Calculations on a (10$\bar{1}$1)-oriented rhombohedral Sb surface (7.2 Å thick) with optB86b-vdW yield a work function of 4.65 eV. When Sb (rhombohedral, R-3m) is measured, the work function is 4.6 eV. Calculations on the neutral As vacancy ($\mathrm{V_{As}}$) in B$_2$AsSb (R3m, rhombohedral) (28-atom supercell) with LDA yield a net spin moment of the cell of 1 μB and a largest spin moment on one atom of 0.334 μB. Calculations on Ga$_3$AlN$_4$ (P3m1, trigonal) with PBE0 yield a theoretical widest gap near the Fermi level of 4.194 eV and a theoretical gap between filled and empty levels of 4.194 eV. In the lab, Al0.25Ga0.75N (alloy) shows an optical gap of 4.2 eV (film, nanostructure, 10 K, approximate absorption edge, waveguide layer in GaN quantum dot heterostructure, photoluminescence excitation). Calculations on a neutral Bi interstitial in GeBiSb3Te7 (P3m1) (36-atom cell) with rev-vdW-DF2 yield a theoretical gap between filled and empty levels of 0.000 eV.